Simulation summary

amorphous In-Ga-Zn oxide (In:Ga:Zn = 1:3:6), O atom (bonded to 1 Ga and 3 Zn; 3.99 Å from the defect) at an O vacancy holding two H (charge +2; as one H on metal and a hydroxyl; the missing O was bonded to 1 In, 1 Ga and 2 Zn; nearest metals Ga at 1.9 Å, Zn at 2.0 Å, Zn at 2.2 Å, In at 3.1 Å and Ga at 3.5 Å) by r2SCAN (remark: not checked against measurements; a learned potential made the glass; without the cell's charged background, about 0.2 eV higher per unit of positive charge; with the core hole its sign may differ) -> O 1s XPS binding energy shift (initial-state approximation) referenced to the mean of all O sites in the defect-free film 0.25 eV, initial-state ΔBE(O 1s) vs. the same atom without the defect 0.06 eV
3C-SiC (space group F-43m) with 0.926% of the C atoms replaced by As (4.5×10²⁰ cm⁻³), periodic neutral impurities, r2SCAN lattice of the undoped host, spin-orbit coupling neglected by r2SCAN (remark: not checked against measurements) -> number of delocalised electrons contributed per dopant 1
Si–O bond cleavage in Si(OH)$_{3}$-OZr(OH)$_{3}$ (zirconium silicate cluster model) by OH⁻ in aqueous solution, 3 additional explicit water molecules, 1 M etchant, associative mechanism by ωB97M-V/C-PCM//B3LYP-D4 (remark: this method missed its lab check; the metal has fewer neighbors than in many solids, so may react far more easily than its film; the metal may hold too few waters; forms with a further bridge, which can be much lower, were left out) -> ΔG‡ at 25 °C (maximum rise in G from the reactants or any prior minimum) 83.1 kJ mol⁻¹, base-10 logarithm of the per-bond Eyring rate in s⁻¹ at 25 °C and an etchant concentration of 1 mol L⁻¹ -1.8
InGaZnO4 in P2/m, S on O's site, with its cations ordered, on the O site with 2 Ga + 2 Zn neighbours at a mean 2.03 Å, net spin 0 μB at charge +2 and 1 μB at charge +1, in a metastable form at charge +2 by HISS (remark: one charge is never the lowest (negative U)) -> total mass-weighted distortion ΔQ (+2/+1) 8.44 amu^½ Å, max. atomic displacement, +2/+1 0.74 Å
H-covered Si(001)-2×1, with one P atom just under the site, reaction H* + H* → H2(g) (recombinative desorption) at the two atoms of one dimer (Si-H and Si-H), 2.36 nm² cell by r²SCAN+rVV10 (remark: this method missed its lab check on barriers) -> forward reaction barrier, E$_{a}$,fwd 2.30 eV, E$_{a}$,rev (from adsorbed products) 1.05 eV
5-layer stack of BN in Ab Ba Ac Ca Ac stacking, bottom-up stacking notation, uppercase anions by rev-vdW-DF2 (remark: not checked against measurements) -> site-averaged electrostatic potential difference φ_2 − φ_1 (layers indexed bottom to top) 30.6 mV, site-averaged electrostatic potential difference φ_3 − φ_2 (layers indexed bottom to top) 137.9 mV, site-averaged electrostatic potential difference φ_4 − φ_3 (layers indexed bottom to top) 3.0 mV, site-averaged electrostatic potential difference φ_5 − φ_4 (layers indexed bottom to top) -28.4 mV
amorphous SiBCN with 8 at.% H (Si$_{28}$B$_{24}$N$_{54}$C$_{8}$H$_{10}$ model), one N2 molecule, most favorable site in one cell, center to nearest glass atom 3 Å before insertion, shortest contact after insertion 2.62 Å for N–H by rev-vdW-DF2 on r²SCAN+rVV10 geometries (remark: not checked against measurements; the glass is a bond-switching model; for the intact gas, which may also react with the glass) -> E(host + dissolved gas) − E(host) − E(free gas) -0.30 eV
diamond (C), hydrogen interstitial defect paired with a lattice vacancy, charge -2, spin 1/2, about Cs symmetry, nucleus: C with 4 C at 1.54 to 1.56 Å, 2.45 Å from the atom with the most spin, mean of 2 alike by r²SCAN on HSE06 geometries (remark: in a test radical the isotropic part was over 25% off the all-electron value) -> isotropic ¹³C hyperfine coupling constant 27.6 MHz, dipolar part of the ¹³C hyperfine interaction, (A∥ − A$_{iso}$)/2 3.31 MHz
the product complex of the gas-phase abstraction RuOF4 + SiCl3 → RuOF3 + SiCl3F, doublet by ωB97X-D3(BJ) -> distance between the Ru and F atoms whose bond is broken in the reaction 2.33 Å, MBO of the Ru–F bond that breaks in the reaction 0.15, distance between the Si and F atoms that become bonded in the reaction 1.62 Å, Mayer bond order for the silicon–fluorine bond established in the course of the reaction 0.95
α-cristobalite SiO$_{2}$(101) surface with 4.9 single silanol groups per nm², Cl atom (in Cl3GaHHfO2; bonded to Hf; one of 3 alike) of the adsorbed product of the step Ga-O-H* + HfCl4 → Ga-O-HfCl3* + HCl (earlier: GaMe3 binds at O-H and loses Me as CH4, then H2O replaces the grafted group's Me with OH, releasing CH4 (twice)), θ = 0.61 nm⁻² by r²SCAN+rVV10 (remark: the product may have lower forms) -> Cl-Hf bond distance 2.37 Å, vertical distance above the highest heavy atom of the adsorbate-free surface 1.1 Å
a free-standing (100) film of 8 cation layers cut from tetragonal (P42/nmc) HfO2, indexed on a 3.6 × 3.6 × 5.2 Å cell, with 4 H2O taken up on each face per 37 Å² cell by r²SCAN+rVV10 (remark: not checked against measurements; it may have no barrier to the lower form; only metastable) -> E$_{rel}$ w.r.t. monoclinic P21/c bulk and H$_{2}$O(g) at 0 K -20.2 meV per cation, energy relative to the most stable structure found for this film 16 meV per cation
B$_{4}$C in Cm, silicon interstitial defect by DD-RSH-CAM (remark: the guest may have taken a host atom's site) -> closest silicon–boron distance, charge state 0 1.86 Å, closest silicon–boron distance, charge state -2 1.84 Å